Computed values

Q: What does r2SCAN give for Pb substituting for Ga in Sc2InGaO6 (space group R3) (1 in 4)?
A: The substitution energy is 3.58 eV.

Q: What does PBE+D3(BJ) give for a zinc substitutional on gallium (Zn_Ga) (site 3 of 4) in ordered In₀.₅Ga₀.₅Se (space group Pm) (1 out of 8)?
A: The substitution energy is 0.61 eV.

Q: What does PBEsol give for Ir substituting for Ta in MgTa2O6 (space group P42/mnm) (1 in 8)?
A: The substitution energy is 8.48 eV.

Task: estimate the PET-OMat-S (machine-learned potential) result for a tungsten substitutional on rhenium (W_Re) in Ti-Re-Ru compound Ti₂ReRu (space group Fm3̄m) (1 out of 8).
Answer: substitution energy 1.17 eV